At the DFT-LDA level, Zr2PbGeS6Se2 (space group Cm) (at p = 4.5 GPa) shows a calculated band gap of 0.29 eV.

At the PBEsol+U level, ZrNH (space group F-43m) shows an average volume per atom of 10.3 Å³/atom.

According to r2SCAN meta-GGA, TaVGa2 (space group Amm2) has an average volume per atom of 15.3 Å³/atom.

At the r2SCAN0 level, Al5As3Sb2 (space group Imm2) (+2% isotropic strain within the (001) plane) shows a calculated band gap of 2.30 eV.

At the r2SCAN meta-GGA level, Ca2YS3 (space group P-3m1) (remark: without LO-TO splitting) shows a top zone-centre optical mode of 308 cm⁻¹.

According to DFT-LDA, WGe (space group P213) (-4.5% strain applied along the [111] axis) has a N(E) within ~0.2 eV of E_F of 0.620 states/eV per atom.

At the PET-MAD-S 1.6+D3(BJ) (machine-learned potential) level, NbVS5 (space group P21/m) shows an average volume per atom of 21.5 Å³/atom.

At the AM05 level, TaPdS2 (space group R-3m) (at the lattice parameters of VPdS2) shows a calculated band gap of 0.00 eV.